First-principles data

Compound & Symmetry & System & experimental value & Method & Remark & Total magnetic moment per atom [μB per atom] \\
\hline
Mg2TiCd & P4/mmm & - & - & r2SCAN+SOC & not the ground state & 0.46 \\
ErSBr & Pmmn & - & - & HSE06+D3(BJ) & - & 1.00 \\
VAg4 & C2/m & - & - & PBEsol+SOC & - & 0.00 \\
CoCuSn$_{2}$ intermetallic & I$\bar{4}$m2 & - & - & PBEsol+SOC & - & 0.20 \\
Sr2CaRuO6 & I4/m & - & - & PBEsol+SOC & - & 0.19 \\
L12 PtNi$_{3}$ & Pm$\bar{3}$m & +2% biaxial strain parallel to (110) & unstrained PtNi3 (Cu3Au type (L1_2), ordered, Pm-3m): saturation moment per atom = 0.38 μB (annealed, ordered; extrapolated to 0 K) & SCAN & - & 0.74 \\
InFeNAs & R3m & - & - & TASK & - & 0.89 \\
PtNi2Ga & P4/mmm & - & - & HSE & - & 0.31 \\
Ti$_{4}$Co$_{3}$Cu intermetallic & Pmmm & - & - & WC & doubtful: the result may owe much to the strain of another method's geometry & 0.19 \\
SrMn$_{2}$NAs & Cmcm & - & - & HSE & doubtful: it relaxed to a cell whose proportions differ from the given one's by over 8% & 0.00 \\
cesium potassium molybdenum bromide (Cs$_{2}$KMoBr$_{6}$) & Fm$\bar{3}$m & - & - & DD-r2SCANH & - & 0.30 \\
Na2MoOF5 & I4mm & - & - & GGA-PBEsol & - & 0.11 \\
VPd$_{5}$ intermetallic & Cmmm & - & - & DFT-LDA & - & 0.09 \\
VZr2S3Se3 & P3m1 & - & - & optB88-vdW & - & 0.12 \\
HfFe$_{4}$Pd intermetallic & F$\bar{4}$3m & - & - & HSE & - & 1.73 \\
strontium vanadium oxide (Sr$_{3}$V$_{2}$O$_{6}$) & I4/mmm & - & - & HSE & - & 0.36 \\
Rb2VMnF6 & Fm-3m & - & - & r²SCAN & - & 0.20 \\
YVOSe2 & C2/m & - & - & AM05 & - & 0.40 \\
CoNi$_{3}$ intermetallic & R$\bar{3}$m & +0.8% biaxial strain parallel to (0001) & unstrained Co0.25Ni0.75 (alloy, fcc, Fm-3m): saturation moment per atom = 0.876 μB (298 K) & DFT-LDA & - & 0.85 \\
B2 NiMn & Pm$\bar{3}$m & - & - & r²SCAN & - & 2.42 \\
Mg5TiAl2 & C222 & - & - & PBEsol+SOC & - & 0.13 \\
FrMnCl3 & P63/mmc & - & - & GGA-PBEsol & not the ground state & 1.00 \\
MoZn$_{4}$ intermetallic & Im$\bar{3}$m & - & - & r²SCAN & - & 0.42 \\
CoSiSO$_{2}$ & Pmc2$_{1}$ & under 4 GPa & - & rVV10 & - & 0.20 \\
MoCu$_{4}$Al$_{3}$ intermetallic & P4/mmm & constrained to the MoRu$_{4}$Al$_{3}$ lattice & - & HSE & - & 0.20 \\
Cu$_{2}$SiO$_{4}$ & I$\bar{4}$2d & biaxially strained by +1.6% in the (001) plane, cell otherwise fixed & - & HSE03 & - & 0.29 \\
manganese zinc cobalt selenide (MnZn$_{2}$CoSe$_{4}$) & P$\bar{4}$2m & -0.75% [001] uniaxial strain & - & AM05 & - & 0.93 \\
TiIrCoIn intermetallic & F$\bar{4}$3m & constrained to the ScIrCoIn lattice & - & OFR2 & - & 0.26 \\
CaFeOSe & P2$_{1}$ & - & - & GGA-PBEsol & - & 0.00 \\
MnFeCo$_{2}$Ni$_{6}$ intermetallic & Pm & - & - & AM05 & - & 1.21 \\
V$_{3}$Ga intermetallic & Pm$\bar{3}$n & constrained to the Nb$_{3}$Ga lattice & - & GGA-PBEsol & - & 0.46 \\
Ni5Pb & Cmmm & - & - & HSE & doubtful: it relaxed to a cell whose proportions differ from the given one's by over 8% & 0.66 \\